Computed values

* decomposition of surface-bound CF₂ to surface-bound CF and fluorine adatom on Ir(100): optB88-vdW//rev-vdW-DF2 (remark: the same calculation in rev-vdW-DF2 missed its lab check) forward activation barrier from the adsorbed reactant 0.43 eV
* cyclo[C(CHCH₃)CHCHCHCH]_ads → cyclo[C(CCH₃)CHCHCHCH]_ads + H_ads at the Co/Si-terminated CoSi₂(110) surface: optB88-vdW//rev-vdW-DF2 (remark: the same calculation in rev-vdW-DF2 missed its lab check) forward activation barrier from the adsorbed reactant 1.19 eV, transition-state energy referenced to the vapour-phase reactant -0.96 eV
* reaction MoCp(CO)2(NO)* → MoCp(CO)2* + NO* on Mo(321) precovered with 10.8 NH per nm², slab cell with a surface area of 1.67 nm²: optB88-vdW//rev-vdW-DF2 (remark: the same calculation in rev-vdW-DF2 missed its lab check on clean surfaces' barriers; the surface itself rearranges; an adsorbed state may be short-lived; it may split as it lands; the barrier may be far too high, as the path may not begin at the reactant's lowest pose; only an estimate, as no saddle converged) forward activation barrier from the adsorbed reactant 1.26 eV
* elementary step *SiBr₂N(CH₃)₂ → *SiBrN(CH₃)₂ + *Br on the Si/Ti-terminated (131) facet of TiSi₂ (C54 structure, a < b < c): optB88-vdW//rev-vdW-DF2 (remark: the same calculation in rev-vdW-DF2 missed its lab check; a bond is so stretched that an adsorbate may be little more than its pieces; the path may not begin at the reactant's pose) forward activation barrier from the adsorbed reactant 0.00 eV
* Ru(acac)3* ⟶ Ru(CH₃C(O)CHC(CH₂)O)(acac)2* + H* over Ru(0001) at a precoverage of 5.0 CH₃ nm⁻², 1.59 nm² cell, acac: acetylacetonate: r2SCAN+rVV10//rev-vdW-DF2 (remark: the same calculation in rev-vdW-DF2 missed its lab check on clean surfaces' barriers) forward activation barrier from the adsorbed reactant 0.19 eV, TS energy shift, covered minus clean surface, gas-referenced 2.31 eV
* the reaction Zr(C2H5)I3* → Zr(C2H4)I3* + H* on Al-terminated D023-ZrAl3(110): RPBE//rev-vdW-DF2 (remark: the barrier may be too low, as DFT didn't follow the whole path) forward activation barrier from the adsorbed reactant 0.62 eV
* reaction Rh(EtCp)(cod)* → Rh(cyclo[CCH2CH2CHCHCH2CH2CH])(EtCp)* + H* on Rh(211) precovered with 11.2 H per nm², 1.78 nm² cell, cod: 1,5-cyclooctadiene: rev-vdW-DF2 (remark: this method missed its lab check on clean surfaces' barriers; an adsorbate's ring lies on the surface, and has nearly left its metal; the barrier may be too high, as the path starts above the reactants' lowest state) forward activation barrier from the adsorbed reactant 0.73 eV
* the reaction Si2Cl6* → SiCl2SiCl3* + Cl* on Si-terminated PtSi(011) (axes b < a < c) precovered with 5.1 F per nm², 1.58 nm² cell: RPBE//rev-vdW-DF2 (remark: the layer rearranges into a higher form than its reference, and a lower one may exist; the reactant is unbound in this method, so this means little) forward activation barrier from the adsorbed reactant 3.79 eV
* reaction AlH(CH3)2* → AlH(CH3)* + CH3* on Al-terminated θ-CuAl2(001) precovered with 3.8 (Cp) per nm², slab cell with a surface area of 1.83 nm²: optB88-vdW//rev-vdW-DF2 (remark: the same calculation in rev-vdW-DF2 missed its lab check on clean surfaces' barriers; the surface itself rearranges; an adsorbed state may be short-lived; the barrier may be far too high, as the path may not begin at the reactant's lowest pose; the saddle has no imaginary mode on a rigid slab; the layer rearranges into a higher form than its reference, and a lower one may exist; the search may have missed a lower arrangement of the layer) forward activation barrier from the adsorbed reactant 1.28 eV, E_TS − E(separately adsorbed products) 0.20 eV
* reaction Al(C₂H₅)₂* → Al(C₂H₅)* + C₂H₅* on Al/Cu-terminated η2-CuAl(001) (axes b < c < a): rev-vdW-DF2 (remark: this method missed its lab check) forward activation barrier from the adsorbed reactant 0.32 eV
* surface decomposition of SiBr₄* to SiBr₃* + Br* on the Si termination of Mo₅Si₃(110): rev-vdW-DF2 (remark: this method missed its lab check) forward activation barrier from the adsorbed reactant 0.24 eV, transition-state energy referenced to the vapour-phase reactant -0.26 eV
* elementary step CHNH* → CH* + NH* on NiAl(110) (Al/Ni termination) precovered with 5.3 Al(CH₃) per nm², slab cell with a surface area of 0.94 nm²: RPBE//rev-vdW-DF2 forward activation barrier from the adsorbed reactant 1.35 eV, TS energy shift, covered minus clean surface, gas-referenced 0.60 eV